[r²SCAN+rVV10] Pb5Bi3 in I4/mcm, (103) surface: γ_surf = 0.5 J/m2
[r²SCAN+rVV10] LiSiB in F4̄3m, #216, (311) slab (remark: may be polar): γ_surf = 2.2 J/m2
[DFT (r2SCAN)] HfCuGe2 in P4/nmm, (103) surface: γ_surf = 1.5 J/m2
[DFT (r2SCAN)] Zr₃YN₄ in C2/m, #12, (101) slab: γ_surf = 1.5 J/m2
[DFT (r2SCAN)] SnPdHo in P6̄2m, #189, (303̄2) slab: γ_surf = 1.2 J/m2
[r²SCAN+rVV10] SnSe3 in Cmcm, (151) surface, another cut (remark: perhaps lowered by a distortion): γ_surf = 0.2 J/m2
[r²SCAN+rVV10] Lu2Sn2O7 in Fd-3m, (211) surface (remark: may be polar): γ_surf = 2.1 J/m2
[r²SCAN+rVV10] Zn₆Eu₁₁Sb₁₂ in C2/m, #12, (201̄) slab: γ_surf = 0.6 J/m2
[DFT (r2SCAN)] Ca3Cu4Sn4 in Immm, (110) surface: γ_surf = 0.9 J/m2
[r²SCAN+rVV10] ordered MoTe₁.₅Se₀.₅ in P3m1, #156, (0001) slab: γ_surf = 0.2 J/m2
[DFT (r2SCAN)] TlPd₅S in P4/mmm, #123, (001) slab: γ_surf = 0.8 J/m2
[r²SCAN+rVV10] C₁₂N₂F₁₀ in C2/c, #15, (001) slab: γ_surf = 0.2 J/m2
[DFT (r2SCAN)] Mo2RuB2 in Pnnm, (121) surface: γ_surf = 3.1 J/m2
[r²SCAN+rVV10] Na₃SbTe₃ in P2₁3, #198, (201) slab: γ_surf = 0.4 J/m2
[DFT (r2SCAN)] hafnium oxysulfide in P2₁3, #198, (221) slab: γ_surf = 1.0 J/m2
[DFT (PBEsol)] Zr4TaAl3 in I4/mcm, (210) surface: γ_surf = 2.0 J/m2
[r²SCAN+rVV10] Na3InS3 in C2/c, (001) surface: γ_surf = 0.4 J/m2
[r²SCAN+rVV10] CsSbI₄ in C2/c, #15, (101̄) slab: γ_surf = 0.2 J/m2
[r²SCAN+D4] rhombohedral elemental antimony, (112̄0) slab: γ_surf = 0.6 J/m2
[r²SCAN+rVV10] Rh₃Zr₂Hf in Immm, #71, (112) slab: γ_surf = 2.1 J/m2
[DFT (r2SCAN)] Al₃TaTi₄ in I4/mcm, #140, (310) slab: γ_surf = 2.1 J/m2
[DFT (r2SCAN)] GaCoNdH in P4/nmm, #129, (103) slab: γ_surf = 1.2 J/m2
[DFT (r2SCAN)] PbHgPd₃Se₂ in R3̄m, #166, (0001) slab: γ_surf = 0.3 J/m2
[DFT (r2SCAN)] Sr₁₆Ge₁₅TaO₄₈ in Fm3̄m, #225, (110) slab: γ_surf = 1.4 J/m2